Calculations on monoclinic PdPTe in Cm with DFT (LDA) yield a mean density of states in a window of roughly ±0.2 eV centred on E_F of 0.425 states/eV per atom and a Fermi velocity averaged over the Fermi surface of 7.553 10⁵ m/s. With DFT (LDA), we obtain for the (010) surface of Mo2NiB2 in Immm (6.7 Å film) a mean density of states in a window of roughly ±0.2 eV centred on E_F of 0.463 states/eV per atom. Calculations on the tetragonal ScVMnCo (110) surface in P4mm (8.3 Å film) with AM05 (remark: doubtful) yield a mean density of states in a window of roughly ±0.2 eV centred on E_F of 1.105 states/eV per atom. With DFT-PBE, we obtain for the (0001) surface of W3Mo in R-3m (3.7 Å film) a mean density of states in a window of roughly ±0.2 eV centred on E_F of 1.048 states/eV per atom. Calculations on Sc2ZnAl in Fm-3m with DFT (LDA) yield a mean density of states in a window of roughly ±0.2 eV centred on E_F of 0.629 states/eV per atom and a Fermi velocity averaged over the Fermi surface of 3.258 10⁵ m/s. Calculations on the hexagonal CoAg (11-20) surface in P-6m2 (5.4 Å film) with DFT-PBE yield a mean density of states in a window of roughly ±0.2 eV centred on E_F of 1.050 states/eV per atom, a spin polarization near the Fermi level of -64.51 % and a maximum atom-resolved spin moment of 1.822 μ_B. With DFT-PBEsol, we obtain for hexagonal close-packed yttrium a mean density of states in a window of roughly ±0.2 eV centred on E_F of 1.939 states/eV per atom. With DFT-PBE, we obtain for the orthorhombic SRO (001) surface (8.3 Å film) a mean density of states in a window of roughly ±0.2 eV centred on E_F of 0.958 states/eV per atom. With vdW-DF, we obtain for the rock-salt titanium carbide (110) surface (15.3 Å film) a mean density of states in a window of roughly ±0.2 eV centred on E_F of 0.323 states/eV per atom. With DFT-PBEsol, we obtain for hexagonal iron monoantimonide (FeSb) in P63/mmc a mean density of states in a window of roughly ±0.2 eV centred on E_F of 1.019 states/eV per atom, a Fermi velocity averaged over the Fermi surface of 2.815 10⁵ m/s, a spin polarization near the Fermi level of -46.74 % and a maximum atom-resolved spin moment of 1.441 μ_B. With DFT (LDA), we obtain for the trigonal NiCuAl3 (11-20) surface in P3m1 (6.1 Å film) a mean density of states in a window of roughly ±0.2 eV centred on E_F of 0.356 states/eV per atom. Calculations on the (001) surface of WMo in Pmmm (6.7 Å film) with DFT-PBEsol yield a mean density of states in a window of roughly ±0.2 eV centred on E_F of 0.871 states/eV per atom. With AM05, we obtain for C11b tungsten disilicide a mean density of states in a window of roughly ±0.2 eV centred on E_F of 0.082 states/eV per atom. With DFT-PBE, we obtain for the C54-titanium disilicide (001) surface (17.0 Å film) a mean density of states in a window of roughly ±0.2 eV centred on E_F of 0.469 states/eV per atom. With DFT-PBE, we obtain for the tetragonal BaAl4 (100) surface in I4/mmm (9.2 Å film) (remark: doubtful) a mean density of states in a window of roughly ±0.2 eV centred on E_F of 0.489 states/eV per atom. With DFT-PBEsol, we obtain for the tetragonal ThPt2Si2 (100) surface in P4/nmm (6.4 Å film) (remark: doubtful) a mean density of states in a window of roughly ±0.2 eV centred on E_F of 0.602 states/eV per atom. Calculations on a freestanding sheet of rhombohedral RuFeBr6 in R3 (1 layer) with rev-vdW-DF2 (remark: doubtful) yield a mean density of states in a window of roughly ±0.2 eV centred on E_F of 1.298 states/eV per atom, a spin polarization near the Fermi level of 18.25 % and a maximum atom-resolved spin moment of 3.565 μ_B. Calculations on trigonal AuCuSnBi in P3m1 with DFT-PBE yield a mean density of states in a window of roughly ±0.2 eV centred on E_F of 0.452 states/eV per atom. With RPBE+D3, we obtain for the rock-salt tin arsenide (001) surface in Fm-3m (8.6 Å film) (remark: doubtful) a mean density of states in a window of roughly ±0.2 eV centred on E_F of 0.595 states/eV per atom. With DFT-PBE, we obtain for a (0001)-oriented film of ScHf3 (about 10 Å thick, with Zr for the outermost Hf) a mean density of states in a window of roughly ±0.2 eV centred on E_F of 1.272 states/eV per atom. With DFT-PBE, we obtain for rhombohedral ordered InP0.5Sb0.5 in R3m a mean density of states in a window of roughly ±0.2 eV centred on E_F of 0.058 states/eV per atom. Calculations on a freestanding sheet of monoclinic Hf2SSe2Te in Pm (2 layers) with rev-vdW-DF2 yield a mean density of states in a window of roughly ±0.2 eV centred on E_F of 0.126 states/eV per atom. With DFT-PBEsol, we obtain for the (110) surface of Cu in Fm-3m (6.3 Å film) a mean density of states in a window of roughly ±0.2 eV centred on E_F of 0.282 states/eV per atom. With DFT-PBEsol, we obtain for orthorhombic CrTiHfN3 in Imm2 a mean density of states in a window of roughly ±0.2 eV centred on E_F of 0.355 states/eV per atom, a spin polarization near the Fermi level of -17.42 % and a maximum atom-resolved spin moment of 2.127 μ_B.